First-principles data

With r²SCAN, we obtain for a Zn atom (bonded to 3 O and 1 H; to 5 O without the defect; 1.63 Å from the defect) at an O vacancy holding one H (charge -1; as H on metal; the missing O was bonded to 1 In, 1 Ga and 1 Zn; nearest metals Zn at 1.6 Å, Ga at 2.1 Å, In at 2.7 Å, In at 3.6 Å and In at 3.7 Å) in amorphous InGaZnO₄ with a low mass density of 5.24 g cm⁻³ (remark: such values missed their lab check; a learned potential made the glass; metals trap two of the electrons, and in HSE06 such forms are almost never as stable as charge +1; includes a lasting rearrangement of the glass) a C_Q(⁶⁷Zn) of -23.2 MHz and a η (EFG) of 0.11.